Calculated properties

* tribarium silicate [I4/mcm], Cr replacing Si (Cr_{Si}), substituted fraction x = 1/4: vdW-DF-cx (remark: doubtful: it includes the strain energy of another functional's geometry) substitutional energy 3.24 eV
* GeLi₂RaSe₄(100) surface [I4̄2m], 3.5 Å slab: MS0 CBM depth below vacuum 3.54 eV
* barium nickelate [P6₃mc], P replacing Ni (P_{Ni}), P doping level: 25%: r²SCAN theoretical largest E_g near the Fermi energy 1.076 eV, theoretical energy gap between occupied and unoccupied states 0.000 eV
* CoIrRu₂(112̄0) surface [P6̄m2], 5.3 Å slab: HSEsol (remark: doubtful: it includes the strain energy of another functional's geometry) surface energy σ 3.00 J m⁻²